Relaxed structures from a DFT study of atomic I adsorbed on Si-terminated NbSi2(10-12) precovered with 7.8 CH3O per nm²

They can include metastable forms and reference structures, such as a clean host or a free molecule. Learned potentials proposed many of the starting structures, and made any amorphous part.

A slab (C12H36INb27O12Si60), relaxed in rev-vdW-DF2 with the first 45 atoms held:
148
Lattice="14.3393 0 0 -4.658 10.7008 0 0 0 25" pbc="T T F"
Si 10.837 1.617 6
Si 6.56 2.243 6.037
Si -0.275 5.184 6
Si 9.787 5.81 6.037
Si 2.952 8.751 6
Si -1.325 9.377 6.037
Si 13.782 0.504 6.487
Si 2.67 4.071 6.487
Si 5.897 7.638 6.487
Nb 8.364 0.541 6.881
Si 4.105 1.081 6.863
Nb 11.592 4.108 6.881
Si 7.332 4.648 6.863
Nb 0.479 7.674 6.881
Si 10.559 8.215 6.863
Nb 0.284 2.986 7.313
Nb 3.511 6.553 7.313
Nb 6.738 10.12 7.313
Nb 1.702 0.082 7.744
Nb 4.929 3.648 7.744
Nb 8.156 7.215 7.744
Si 9.119 3.031 7.763
Si -1.993 6.598 7.763
Si 1.234 10.165 7.763
Si 12.238 1.901 8.138
Si 1.126 5.468 8.138
Si 4.353 9.035 8.138
Si 6.803 2.023 8.588
Si 2.526 2.649 8.626
Si 10.03 5.59 8.588
Si 5.753 6.216 8.626
Si -1.082 9.157 8.588
Si 8.981 9.783 8.626
Si 9.748 0.911 9.076
Si -1.364 4.478 9.076
Si 1.863 8.045 9.076
Nb 4.331 0.947 9.47
Si 0.071 1.487 9.451
Nb 7.558 4.514 9.47
Si 3.298 5.054 9.451
Nb 10.785 8.081 9.47
Si 6.525 8.621 9.451
Nb 10.589 3.393 9.901
Nb -0.523 6.96 9.901
Nb 2.704 10.526 9.901
Nb 12.022 0.495 10.315
Si 5.107 3.443 10.323
Nb 0.901 4.071 10.31
Si 8.309 6.991 10.322
Nb 4.121 7.629 10.293
Si -2.794 10.567 10.326
Si 8.226 2.286 10.705
Si 11.458 5.851 10.707
Si 0.33 9.417 10.697
Si 2.719 2.44 11.213
Si 12.812 3.055 11.249
Si 5.928 5.997 11.242
Si 1.692 6.627 11.248
Si 4.931 10.181 11.236
Si 9.171 9.591 11.337
Si 5.739 1.341 11.72
Si 8.948 4.905 11.731
Si -2.182 8.483 11.761
Nb 0.322 1.42 11.962
Nb 3.51 4.968 11.97
Nb 6.746 8.5 11.964
Si 10.419 1.869 12.099
Si -0.705 5.459 12.117
Si 2.534 8.995 12.095
Nb 3.367 0.23 12.396
Nb 6.587 3.782 12.442
Nb 9.813 7.322 12.383
Nb 7.976 0.815 12.868
Nb 11.202 4.38 12.877
Si 4.197 7.453 12.936
Nb 0.071 7.965 12.878
Si 12.07 0.296 12.954
Si 0.962 3.925 12.958
Si 4.22 2.795 13.085
Si 7.491 6.403 13.238
Si -3.633 9.985 13.245
Si 0.987 10.278 13.441
Si 8.867 3.141 13.479
Si -2.269 6.72 13.502
Si 13.43 1.908 14.099
Si 2.311 5.562 14.116
Si 5.572 9.042 14.113
O 3.743 1.677 14.305
O 8.788 6.692 14.37
O 12.429 3.291 14.51
O 1.354 6.978 14.534
O 4.568 10.427 14.51
O 6.531 0.399 14.657
O 9.749 3.991 14.682
O -1.392 7.626 14.699
O -4.027 9.483 14.806
H 2.671 8.504 15.104
H 10.46 1.241 15.231
H 2 2.163 15.345
H -0.557 4.664 15.29
I 6.186 4.7 15.258
C 3.072 1.998 15.533
C 1.877 7.878 15.54
C 9.644 0.591 15.585
C -1.467 4.125 15.598
O 6.055 8.578 15.644
O -0.443 1.471 15.65
O 2.774 5.101 15.659
C 8.834 7.16 15.717
H -2.166 9.774 15.701
H 12.075 4.842 15.811
H 8.484 8.198 15.78
H 8.785 1.205 15.88
H 1.055 8.517 15.883
C -3.241 9.8 15.944
C 6.233 0.671 16.023
H 3.532 2.896 15.962
C 9.741 3.854 16.102
H 9.882 7.104 16.052
C -1.236 7.329 16.084
H 3.191 1.149 16.218
H 6.264 1.758 16.196
H -0.458 6.569 16.24
H 7.969 10.604 16.201
H 1.161 0.099 16.319
H 5.227 0.296 16.267
H 8.202 6.511 16.343
H 9.999 0.003 16.444
H 10.482 3.108 16.428
H 8.735 3.559 16.437
H 4.738 7.15 16.403
H 2.291 7.311 16.384
H -1.252 3.523 16.492
H 9.986 4.827 16.55
H -2.19 6.971 16.501
C 13.031 0.852 16.594
H 1.318 3.901 16.56
H -0.95 8.251 16.611
H 6.968 0.165 16.67
C 5.208 8.106 16.685
H -3.449 9.054 16.729
C 1.937 4.792 16.761
H 12.185 1.51 16.867
H 4.413 8.834 16.934
H 1.263 5.626 17.025
H 13.611 0.642 17.507
H 2.583 4.586 17.63
H 5.83 7.947 17.58

A slab (C12H36INb27O12Si60), relaxed in rev-vdW-DF2 with the first 45 atoms held:
148
Lattice="14.3393 0 0 -4.658 10.7008 0 0 0 25" pbc="T T F"
Si 10.837 1.617 6
Si 6.56 2.243 6.037
Si -0.275 5.184 6
Si 9.787 5.81 6.037
Si 2.952 8.751 6
Si -1.325 9.377 6.037
Si 13.782 0.504 6.487
Si 2.67 4.071 6.487
Si 5.897 7.638 6.487
Nb 8.364 0.541 6.881
Si 4.105 1.081 6.863
Nb 11.592 4.108 6.881
Si 7.332 4.648 6.863
Nb 0.479 7.674 6.881
Si 10.559 8.215 6.863
Nb 0.284 2.986 7.313
Nb 3.511 6.553 7.313
Nb 6.738 10.12 7.313
Nb 1.702 0.082 7.744
Nb 4.929 3.648 7.744
Nb 8.156 7.215 7.744
Si 9.119 3.031 7.763
Si -1.993 6.598 7.763
Si 1.234 10.165 7.763
Si 12.238 1.901 8.138
Si 1.126 5.468 8.138
Si 4.353 9.035 8.138
Si 6.803 2.023 8.588
Si 2.526 2.649 8.626
Si 10.03 5.59 8.588
Si 5.753 6.216 8.626
Si -1.082 9.157 8.588
Si 8.981 9.783 8.626
Si 9.748 0.911 9.076
Si -1.364 4.478 9.076
Si 1.863 8.045 9.076
Nb 4.331 0.947 9.47
Si 0.071 1.487 9.451
Nb 7.558 4.514 9.47
Si 3.298 5.054 9.451
Nb 10.785 8.081 9.47
Si 6.525 8.621 9.451
Nb 10.589 3.393 9.901
Nb -0.523 6.96 9.901
Nb 2.704 10.526 9.901
Nb 12.014 0.504 10.31
Si 5.082 3.424 10.322
Nb 0.894 4.062 10.293
Si 8.318 7 10.326
Nb 4.137 7.63 10.315
Si -2.778 10.577 10.323
Si 8.231 2.284 10.706
Si 11.442 5.85 10.697
Si 0.341 9.419 10.705
Si 2.701 2.43 11.243
Si 12.804 3.06 11.247
Si 1.703 6.615 11.236
Si 9.172 9.574 11.213
Si 4.927 10.189 11.25
Si 5.944 6.025 11.338
Si 5.72 1.338 11.732
Si -2.146 8.476 11.72
Si 8.93 4.917 11.761
Nb 0.283 1.401 11.971
Nb 3.518 4.933 11.964
Nb 6.776 8.554 11.962
Si 10.407 1.892 12.117
Si -0.693 5.428 12.095
Si 2.533 9.003 12.1
Nb 3.36 0.215 12.442
Nb 6.585 3.756 12.383
Nb 9.821 7.365 12.396
Nb 7.975 0.813 12.877
Si 0.97 3.886 12.936
Nb 11.183 4.398 12.877
Nb 0.09 7.95 12.869
Si 12.075 0.359 12.957
Si 4.184 7.43 12.955
Si -3.665 9.929 13.084
Si 4.264 2.837 13.239
Si 7.479 6.419 13.245
Si -2.241 6.712 13.44
Si 8.843 3.154 13.502
Si 0.982 10.275 13.479
Si 13.423 1.998 14.115
Si 2.345 5.476 14.114
Si 5.543 9.042 14.099
O 10.195 8.812 14.305
O 5.562 3.127 14.37
O 12.466 3.415 14.534
O 1.339 6.859 14.509
O 4.545 10.426 14.511
O 6.523 0.424 14.681
O 9.72 4.06 14.698
O -1.355 7.526 14.66
O 7.083 5.917 14.806
H -0.554 4.939 15.104
H 2.566 8.372 15.242
I 2.96 1.138 15.255
H 10.556 1.103 15.283
H 8.445 9.306 15.33
C -1.35 4.316 15.54
C 9.515 9.137 15.526
C 9.649 0.561 15.596
O 2.827 5.012 15.645
C 1.748 7.721 15.589
O -0.452 1.54 15.659
C 5.606 3.595 15.716
H 8.942 6.208 15.706
O 6.009 8.605 15.65
H 8.85 1.276 15.814
H 5.255 4.633 15.779
H 12.167 4.958 15.878
C 7.866 6.233 15.947
H 0.886 8.333 15.879
C -1.678 7.822 16.016
H -4.365 10.034 15.959
C 6.514 0.289 16.101
H 6.654 3.541 16.052
C 9.878 3.765 16.083
H 10.655 3.006 16.24
H 4.734 7.043 16.203
H 9.626 8.288 16.214
H -1.664 8.913 16.169
H 4.975 2.946 16.342
H 7.607 7.232 16.322
H -2.682 7.438 16.253
H 1.5 3.582 16.385
H -0.941 3.751 16.387
H 2.097 7.132 16.449
H 2.599 10.245 16.427
H 0.852 10.693 16.437
H 6.758 1.263 16.548
H 8.924 3.407 16.502
H 5.214 10.66 16.489
H 12.439 0.34 16.569
H 10.164 4.688 16.61
C 5.14 7.991 16.595
C 1.981 4.528 16.682
H 7.657 5.486 16.73
H -0.945 7.34 16.684
C 13.053 1.234 16.764
H 1.194 5.259 16.949
H 4.296 8.652 16.863
H 12.375 2.067 17.023
H 5.718 7.783 17.509
H 13.701 1.038 17.634
H 2.606 4.346 17.57

A slab (C12H36INb27O12Si60), relaxed in rev-vdW-DF2 with the first 45 atoms held:
148
Lattice="14.3393 0 0 -4.658 10.7008 0 0 0 25" pbc="T T F"
Si 10.837 1.617 6
Si 6.56 2.243 6.037
Si -0.275 5.184 6
Si 9.787 5.81 6.037
Si 2.952 8.751 6
Si -1.325 9.377 6.037
Si 13.782 0.504 6.487
Si 2.67 4.071 6.487
Si 5.897 7.638 6.487
Nb 8.364 0.541 6.881
Si 4.105 1.081 6.863
Nb 11.592 4.108 6.881
Si 7.332 4.648 6.863
Nb 0.479 7.674 6.881
Si 10.559 8.215 6.863
Nb 0.284 2.986 7.313
Nb 3.511 6.553 7.313
Nb 6.738 10.12 7.313
Nb 1.702 0.082 7.744
Nb 4.929 3.648 7.744
Nb 8.156 7.215 7.744
Si 9.119 3.031 7.763
Si -1.993 6.598 7.763
Si 1.234 10.165 7.763
Si 12.238 1.901 8.138
Si 1.126 5.468 8.138
Si 4.353 9.035 8.138
Si 6.803 2.023 8.588
Si 2.526 2.649 8.626
Si 10.03 5.59 8.588
Si 5.753 6.216 8.626
Si -1.082 9.157 8.588
Si 8.981 9.783 8.626
Si 9.748 0.911 9.076
Si -1.364 4.478 9.076
Si 1.863 8.045 9.076
Nb 4.331 0.947 9.47
Si 0.071 1.487 9.451
Nb 7.558 4.514 9.47
Si 3.298 5.054 9.451
Nb 10.785 8.081 9.47
Si 6.525 8.621 9.451
Nb 10.589 3.393 9.901
Nb -0.523 6.96 9.901
Nb 2.704 10.526 9.901
Nb 12.011 0.492 10.293
Si 5.083 3.433 10.331
Nb 0.912 4.062 10.313
Si 8.323 7.002 10.312
Nb 4.131 7.639 10.313
Si -2.779 10.582 10.322
Si 8.22 2.28 10.688
Si 11.456 5.849 10.69
Si 0.334 9.426 10.705
Si 12.818 3.051 11.239
Si 5.951 6.02 11.227
Si 1.706 6.62 11.24
Si 9.174 9.57 11.222
Si 4.926 10.191 11.244
Si 2.729 2.461 11.37
Si 8.969 4.919 11.711
Si -2.173 8.48 11.732
Si 5.69 1.378 11.775
Nb 0.289 1.382 11.976
Nb 3.544 4.973 11.991
Nb 6.754 8.54 11.98
Si 10.419 1.865 12.088
Si -0.69 5.423 12.092
Si 2.522 9.02 12.093
Nb 6.621 3.809 12.365
Nb 9.82 7.345 12.392
Nb 3.33 0.186 12.451
Si 12.075 0.322 12.929
Nb 7.958 0.825 12.866
Nb 11.197 4.385 12.865
Nb 0.084 7.957 12.852
Si 0.979 3.885 12.96
Si 4.187 7.482 12.957
Si 7.471 6.378 13.107
Si -3.7 9.94 13.168
Si 4.336 2.92 13.39
Si 8.876 3.133 13.434
Si -2.23 6.699 13.44
Si 0.959 10.284 13.465
Si 13.435 1.902 14.125
Si 2.292 5.564 14.095
Si 5.521 9.096 14.116
O 10.036 8.712 14.228
O 6.952 5.213 14.27
O 12.452 3.301 14.504
O 1.298 6.96 14.495
O 4.589 10.518 14.537
O 6.559 0.405 14.633
O 9.78 3.922 14.667
O -1.436 7.572 14.681
O 4.772 2.714 15.002
H 10.568 1.329 15.127
H -0.688 4.868 15.16
H 2.539 8.481 15.199
H 5.181 5.628 15.287
H 8.297 9.077 15.316
I 2.737 0.14 15.359
C 6.247 5.444 15.493
C 9.341 8.777 15.478
C 9.762 0.711 15.551
C -1.454 4.183 15.555
C 1.712 7.848 15.557
O -0.475 1.414 15.664
O 2.707 5.15 15.665
O 5.992 8.611 15.661
H 0.852 8.473 15.827
H 8.942 1.359 15.881
H 12.015 4.755 15.896
H 9.247 5.474 15.941
H 9.357 7.766 15.917
C 9.384 4.38 15.954
H 6.689 6.309 16.006
C 6.543 0.461 16.052
H 6.342 4.541 16.108
C -1.522 7.392 16.095
H 9.859 9.485 16.14
C 4.267 2.907 16.31
H 8.438 3.902 16.25
H 10.154 0.14 16.403
H 5.542 0.19 16.418
H 6.775 1.492 16.36
H 3.193 2.705 16.362
H -1.026 3.617 16.394
H 1.318 3.779 16.408
H -0.782 6.654 16.441
H -2.534 7.048 16.366
H 2.05 7.275 16.432
H 4.538 7.387 16.531
H 2.637 10.473 16.469
H 12.524 0.146 16.632
H -1.338 8.359 16.582
H 4.451 3.934 16.653
H 10.161 4.113 16.689
C 1.775 4.751 16.662
C 5.094 8.32 16.725
C 13.004 1.13 16.756
H 0.967 5.492 16.793
H 12.206 1.885 16.874
H 4.359 9.127 16.885
H 4.773 2.203 16.989
H 2.313 4.653 17.618
H 5.684 8.2 17.648
H 13.614 1.115 17.674

A slab (C12H36INb27O12Si60), relaxed in rev-vdW-DF2 with the first 45 atoms held:
148
Lattice="14.3393 0 0 -4.658 10.7008 0 0 0 25" pbc="T T F"
Si 10.837 1.617 6
Si 6.56 2.243 6.037
Si -0.275 5.184 6
Si 9.787 5.81 6.037
Si 2.952 8.751 6
Si -1.325 9.377 6.037
Si 13.782 0.504 6.487
Si 2.67 4.071 6.487
Si 5.897 7.638 6.487
Nb 8.364 0.541 6.881
Si 4.105 1.081 6.863
Nb 11.592 4.108 6.881
Si 7.332 4.648 6.863
Nb 0.479 7.674 6.881
Si 10.559 8.215 6.863
Nb 0.284 2.986 7.313
Nb 3.511 6.553 7.313
Nb 6.738 10.12 7.313
Nb 1.702 0.082 7.744
Nb 4.929 3.648 7.744
Nb 8.156 7.215 7.744
Si 9.119 3.031 7.763
Si -1.993 6.598 7.763
Si 1.234 10.165 7.763
Si 12.238 1.901 8.138
Si 1.126 5.468 8.138
Si 4.353 9.035 8.138
Si 6.803 2.023 8.588
Si 2.526 2.649 8.626
Si 10.03 5.59 8.588
Si 5.753 6.216 8.626
Si -1.082 9.157 8.588
Si 8.981 9.783 8.626
Si 9.748 0.911 9.076
Si -1.364 4.478 9.076
Si 1.863 8.045 9.076
Nb 4.331 0.947 9.47
Si 0.071 1.487 9.451
Nb 7.558 4.514 9.47
Si 3.298 5.054 9.451
Nb 10.785 8.081 9.47
Si 6.525 8.621 9.451
Nb 10.589 3.393 9.901
Nb -0.523 6.96 9.901
Nb 2.704 10.526 9.901
Nb 12.026 0.509 10.325
Si 5.103 3.427 10.32
Nb 0.905 4.067 10.312
Si 8.329 6.997 10.306
Nb 4.13 7.629 10.292
Si -2.798 10.587 10.323
Si 8.231 2.289 10.71
Si 11.448 5.839 10.696
Si 0.343 9.42 10.683
Si 2.73 2.448 11.227
Si 5.931 5.983 11.21
Si 1.705 6.628 11.245
Si 4.942 10.186 11.24
Si 12.8 3.072 11.282
Si 9.185 9.598 11.338
Si 5.739 1.346 11.714
Si 8.932 4.894 11.728
Si -2.165 8.539 11.716
Nb 0.307 1.427 11.989
Nb 3.522 4.96 11.98
Nb 6.771 8.524 11.98
Si 10.398 1.882 12.14
Si -0.647 5.459 12.106
Si 2.535 9.004 12.085
Nb 3.382 0.237 12.388
Nb 6.614 3.754 12.403
Nb 9.803 7.307 12.376
Nb 7.973 0.822 12.853
Nb 11.17 4.483 12.892
Si 4.178 7.431 12.918
Nb 0.099 7.984 12.863
Si 12.087 0.344 12.964
Si 0.988 3.919 12.96
Si 4.239 2.809 13.136
Si 7.396 6.354 13.097
Si -3.619 10.009 13.288
Si -2.184 6.789 13.373
Si 1.009 10.29 13.453
Si 8.915 3.13 13.7
Si 13.368 2.051 14.102
Si 2.325 5.551 14.119
Si 5.572 8.932 14.131
O 6.787 5.175 14.196
O 3.65 1.616 14.263
O 1.384 6.965 14.546
O 4.629 10.334 14.528
O 12.421 3.478 14.554
O -1.316 7.56 14.624
O 6.583 0.385 14.681
O -3.566 9.559 14.904
H -0.752 5.132 15.08
I 9.794 6.165 15.112
H 2.701 8.481 15.143
H 1.868 2.221 15.169
H 10.326 1.269 15.282
C 2.839 1.78 15.434
O 8.583 3.063 15.373
C 6.262 5.176 15.528
H 5.168 5.281 15.488
C 9.742 0.412 15.648
C -1.358 4.352 15.565
C 1.887 7.868 15.559
O 6.038 8.371 15.644
H 8.783 9.623 15.56
O -0.521 1.607 15.659
H 5.886 2.083 15.67
O 2.819 5.055 15.651
H 2.664 0.781 15.861
C 6.12 1.027 15.872
H 1.064 8.523 15.868
C 9.813 9.529 15.944
H 6.534 4.215 15.987
C -1.422 7.842 16.014
H 12.152 4.813 16.119
H 6.713 6.002 16.093
H 5.222 0.511 16.246
H 8.863 0.762 16.196
H 3.369 2.426 16.151
H -0.717 3.784 16.249
H -1.245 8.918 16.17
H 5.728 10.513 16.304
H 10.356 3.519 16.395
H 2.262 7.307 16.426
H -2.425 7.585 16.375
H 9.89 8.57 16.479
H 6.914 0.974 16.632
C 9.284 3.328 16.567
H 4.607 7.163 16.564
H -0.672 7.251 16.565
H -4.32 10.346 16.649
H 12.083 2.182 16.703
C 5.162 8.099 16.734
H 12.546 0.467 16.85
C 12.939 1.494 16.771
H 1.573 3.811 16.765
C 1.962 4.843 16.766
H 1.099 5.53 16.769
H 4.43 8.909 16.896
H 8.853 4.206 17.079
H 9.192 2.461 17.245
H 5.774 7.993 17.644
H 13.504 1.724 17.691
H 2.544 5.003 17.689
